We ran PBE0-D3(BJ) on r²SCAN+rVV10 geometries on one triplet O2 molecule in amorphous Sc2O3 (at one cell's bottleneck, centred 1.96 Å from the nearest atom of the undisturbed glass, closest contact O to O 2.02 Å) (remark: not checked against measurements; a learned potential made the glass; bonds of the glass change; the search can miss sites where the gas takes an electron or reacts; for the intact gas, which may also react with the glass; the gas is partly an ion, which semilocal DFT favours; some of the gas's spin passes to the glass; a lower path may be missing) and found that its permeation barrier (highest point on the lowest-barrier path through the glass, relative to the free gas) is 4.72 eV and its migration energy E_m (deepest site to the peak of the lowest-barrier path across the glass) is 2.82 eV. When one Ar atom in non-crystalline GeO2 (at one cell's bottleneck, in a ring of 8 Ge and 8 O atoms, centred 2.09 Å from the nearest atom of the undisturbed glass, closest contact Ar to O 2.60 Å) is calculated with r²SCAN+rVV10 (remark: not checked against measurements; a learned potential made the glass), the permeation barrier (highest point on the lowest-barrier path through the glass, relative to the free gas) is 0.94 eV, the migration energy E_m (deepest site to the peak of the lowest-barrier path across the glass) is 1.20 eV and the zero-point energy correction to the permeation barrier is 0.02 eV. We ran r²SCAN+rVV10 on one Kr atom in methylated silica glass (SiCOH) with equal numbers of methyl groups and Si atoms (simulation cell Si22C22O33H66) (remark: not checked against measurements; the glass is a bond-switching model; in some cells the gas only turns or shifts at the saddle, or the top is approximate, as no saddle converged, or what the saddle joins is unconfirmed, or the barrier is only a lower bound for its path, or one of the path's saddles is unconfirmed, so the barrier may be too low) and found that its energy barrier for permeation from the gas phase to the highest saddle point on the most favourable path through the glass, median across 5 simulation cells is 0.32 eV, its E_top − E_gas for permeation, ZPE included (highest point of the easiest path through the glass above the free-gas level, 5-cell median) is 0.33 eV, its median migration energy E_m of 5 model cells (deepest site to the peak of the lowest-barrier path across the glass) is 0.57 eV and its median ZPE-corrected diffusion barrier over 5 cells, from the most stable site to the highest point of the easiest path through the amorphous network is 0.57 eV. When one N2 molecule in non-crystalline GeS2 is calculated with PBE0-D3(BJ) on r²SCAN+rVV10 geometries (remark: not checked against measurements; a learned potential made the glass; in some cells the top is approximate, as no saddle converged, or one of the path's saddles is unconfirmed, so the barrier may be too low, or the energy may include a settling of the glass), the energy barrier for permeation from the gas phase to the highest saddle point on the most favourable path through the glass, median across 5 simulation cells is 0.39 eV and the median migration energy E_m of 5 model cells (deepest site to the peak of the lowest-barrier path across the glass) is 0.68 eV.